DFT results

## Rb₂NbCl₆ (space group Fm3̄m), tantalum substituting for niobium, 1 in 4
r2SCAN results
a-axis length: 10.07 Å
average distance from the dopant site to its 6 nearest neighbors: 2.389 Å
ΔV/V (per-atom volumes): 0.072 %

## Hg₂Zn₄S₂TeSe₃ (space group Cm)
optPBE-vdW results
remark: doubtful: it includes the strain energy of another functional's geometry
E_f: -0.5 eV atom⁻¹

## half-Heusler yttrium palladium bismuthide (space group F4̄3m), neutral bismuth vacancy, 24-atom cell, from the pure elements
MACE-MPA-0 (machine-learned potential) results
defect formation enthalpy ΔHf: 3.3 eV

## Ga4As3Sb (space group P1), Fe substituting for Ga (site 8 of 8), 1 in 16
HSE06 results
remark: doubtful: the cell isn't fully relaxed
theoretical width of the largest electronic gap close to EF: 0.288 eV
theoretical ε(lowest unoccupied) − ε(highest occupied): 0.000 eV
total spin magnetic moment of the cell: 3.5 μB
highest spin moment of any atom: 3.501 μB
experiment: GaAs0.75Sb0.25 (alloy, F-43m): band gap 1.08 eV (film, 300 K, photoemission)

## La₈Zn (space group I4/mmm)
r2SCAN+SOC results
D(E) averaged from about 0.2 eV below to about 0.2 eV above EF: 1.390 states/eV per atom

## Hf2AgCu (space group P4mm), neutral B interstitial, 32-atom cell, from the pure elements
HSE06 results
remark: doubtful: it includes the strain energy of another functional's geometry
defect formation enthalpy ΔHf: 0.7 eV

## BaAsF (space group C2/m), (010) surface, 4.5 Å film
PBEsol results
E_surf: 0.4 J/m^2

## Sc₆InN₇ (space group I4/mmm), oxygen substituting for nitrogen (site 2 of 4), 14.3% O
BEEF-vdW results
theoretical ε(lowest unoccupied) − ε(highest occupied): 0.000 eV

## IrIn2 (space group Fm-3m)
PET-OMat-S (machine-learned potential) results
E_f: -0.2 eV atom⁻¹

## MnCo2CuN (space group P2/m), Cd substituting for Cu, 1 in 6
r2SCAN results
D(E) averaged from about 0.4 eV below to about 0.4 eV above EF: 0.542 states/eV per atom
spin polarisation of the electronic states near the Fermi level: -52.62 %
total spin magnetic moment of the cell: 38.99 μB
highest spin moment of any atom: 3.255 μB

## Zr3PtPd2Al3 (space group P31m)
optB88-vdW results
D(E) averaged from about 0.4 eV below to about 0.4 eV above EF: 0.696 states/eV per atom

## Mg2Pt3Ga2 (space group R-3m), neutral Pt-on-Mg antisite, 28-atom cell
PBEsol results
D(E) averaged from about 0.4 eV below to about 0.4 eV above EF: 0.313 states/eV per atom

## CsCdAs (space group P4/nmm), (100) surface, 13.8 Å film
LDA results
ionization potential (IP): 3.1 eV

## Ca₂PtPd (space group Fm3̄m), (110) surface, 9.7 Å film
LDA results
theoretical energy band gap: 0.0 eV

## LaYZnAl (space group F4̄3m), hafnium substituting for lanthanum, 1 in 8
SG4 results
D(E) averaged from about 0.4 eV below to about 0.4 eV above EF: 0.738 states/eV per atom

## ordered HgS₀.₅Te₀.₅ (space group I4̄2d)
PBEsol results
theoretical energy band gap: 0.0 eV

## Ti₅Si₃N (space group P6₃/mcm), neutral oxygen interstitial, 36-atom cell
r2SCAN results
D(E) averaged from about 0.4 eV below to about 0.4 eV above EF: 0.472 states/eV per atom

## ordered Hg₀.₂Zn₀.₈Te (space group I4̄m2), (100) surface, 6.5 Å film
r2SCAN results
E_vac − E_CBM: 3.6 eV

## Pt5S5Se3Te2 (space group P3m1), neutral S-on-Pt antisite (site 3 of 5), 45-atom cell, from the pure elements
rVV10 results
defect formation enthalpy ΔHf: 1.8 eV

## Ti₃RuPd₄ (space group P4/mmm)
PBEsol results
D(E) averaged from about 0.4 eV below to about 0.4 eV above EF: 0.564 states/eV per atom

## AgSb₃ (space group R3̄m), (112̄0) surface, 12.6 Å film
r2SCAN+D3(BJ) results
remark: doubtful: it includes the strain energy of another functional's geometry
E_surf: 0.7 J/m^2

## ZrAuCu (space group P6̄m2), zinc substituting for copper, 1 in 12
PBEsol results
substitution energy E_sub: -0.4 eV

## Zr₂N₂S (space group P3̄m1), (112̄0) surface, 5.4 Å film
HSE03 results
remark: doubtful: it includes the strain energy of another functional's geometry
E_surf: 1.7 J/m^2

## KReCl₄F₂ (space group I4/mmm)
SevenNet-0 (machine-learned potential) results
V/N: 35 Å³/atom

## manganese aluminum (space group Pm3̄m)
MACE-MPA-0 (machine-learned potential) results
V/N: 13 Å³/atom

## A15 Ti₃Ir, copper substituting for titanium, 1 in 24
r2SCAN+SOC results
D(E) averaged from about 0.4 eV below to about 0.4 eV above EF: 1.143 states/eV per atom

## Co₃CuAl₄ (space group P2/m), (110) surface, 4.6 Å film
PBEsol results
D(E) averaged from about 0.2 eV below to about 0.2 eV above EF: 0.721 states/eV per atom
spin polarisation of the electronic states near the Fermi level: -31.66 %
highest spin moment of any atom: 0.564 μB

## Ru2Al3 (space group I4/mmm)
optB88-vdW results
D(E) averaged from about 0.4 eV below to about 0.4 eV above EF: 0.322 states/eV per atom

## Mg4VO5 (space group I4/m), (001) surface, 6.4 Å film
r2SCAN+D3(BJ)-ATM results
remark: not the ground state
magnetic moment: 0.3 μB per atom

## ordered InAs₀.₂P₀.₆Sb₀.₂ (space group P1)
PBEsol results
E_f: -0.2 eV atom⁻¹

## CaNiSi₃ (space group I4mm), (100) surface, 6.1 Å film
HSE12s results
theoretical energy band gap: 0.0 eV

## TaRu₃Co₂Al₄ (space group Amm2), (010) surface, 6.3 Å film
HSE06 results
remark: doubtful
work function φ: 4.6 eV